Computed values

BEEF-vdW gives the (001) surface plane of orthorhombic HfBaSe$_3$ in #63 (7.8 Å thick layer) a conduction band minimum below the vacuum level of 3.5 eV.
HSE06 gives a neutral Ni-on-Au antisite in Ni3Au2CuSn6 in P-31m (36-atom cell) a density of states within about 0.4 eV of the Fermi energy of 0.337 states/eV per atom.
HSE06 predicts that Ta$_\text{Zr}$ in orthorhombic SnZnAgZr in #47 (on 1 of 8 sublattice sites) has a density of states within about 0.4 eV of the Fermi energy of 0.289 states/eV per atom.
HSE06 gives S$_\text{As}$ (site 1 of 4) in monoclinic AlGa$_2$BAs$_4$ in #8 (on 1 of 36 sublattice sites) (remark: doubtful: it includes the strain energy of another functional's geometry) a substitution energy E$_{sub}$ of 0.2 eV.